Computed values

Within r²SCAN, a-As–Se (27 at.% As and 73 at.% Se) (remark: a learned potential made the glass) is found to have a static relative permittivity ε_r of 10.210.

Within r²SCAN, amorphous Si52Ti25B14Ge9 oxide (remark: a learned potential made the glass) is found to have a static relative permittivity ε_r of 5.745.

a-SiZnOx (Si:Zn = 95:5) was studied in r²SCAN (remark: a learned potential made the glass), where its static relative permittivity ε_r equals 4.111.

a-Hf₀.₅₇Zr₀.₃₇Sc₀.₀₆Ox was studied in r²SCAN (remark: a learned potential made the glass), where its static relative permittivity ε_r equals 19.342.